Computed values

(110) triclinic Pb7S5Se2 surface [P-1], 8.2 Å film by PBEsol => VBM depth below vacuum 4.73 eV
trigonal Ba2Au6Ge3 [P31m], neutral Au self-interstitial (Au(i)), 33-atom cell, from the pure elements by PET-MAD-S 1.6 (machine-learned potential) => E_form 0.03 eV
CoNiAgSb4 [C2/m] by PBEsol+DMFT => maximum dynamically screened moment of a d shell in the paramagnetic state 0.176 μ_B, largest instantaneous d-electron local moment 1.354 μ_B, quasiparticle mass enhancement 1/Z 1.201
tetragonal Cs2Ca2PAs [P4mm] by PBEsol => formation energy -0.86 eV/atom
tetragonal Cs2AgBiBr6 [I4/mmm], Te substituting for Br (Te(Br)), 1 in 18 by r2SCAN => unit-cell parameter a 8.042 Å, unit cell dimension c 11.44 Å, mean dopant-site bond length (CN = 2) 2.872 Å, change in cell volume per atom 1.496 %
RuIn3, thin (100)-oriented layer, about 7 Å thick, with Ga for the outermost In by r2SCAN => theoretical electronic band gap 0.00 eV
NbPd2 [Immm], Zn substituting for Pd, 1 in 18 by optB88-vdW (remark: doubtful: it includes the strain energy of another functional's geometry) => ΔE_sub 0.31 eV
(010) orthorhombic Ru3GaAl2 surface [Cmmm], 6.3 Å film by r2SCAN => E_vac − E_F 4.81 eV
monoclinic Ni3Pt5Pd6Al2 [C2] by r2SCAN => formation energy -0.34 eV/atom
Y2PdAuAl4 [Amm2], (010) surface, 10.9 Å film by r2SCAN => surface energy 1.52 J/m2
SrPdF5 [C2/c], Au substituting for Pd, 25% Au by PBE0 => theoretical gap between the highest occupied and lowest unoccupied levels 1.753 eV
orthorhombic CuInHfO4 [Pmc21], Zr substituting for Hf (Zr(Hf)), 1 in 4 by HSE06 => electronic density of states near the Fermi level (within about 0.4 eV) 0.116 states/eV per atom